Computed values

Hf3ZrS5Se3 (space group Pm), +1.5% uniaxial strain along [100] | GLLB-SC (remark: doubtful) | conduction-band effective mass 0.55 m_e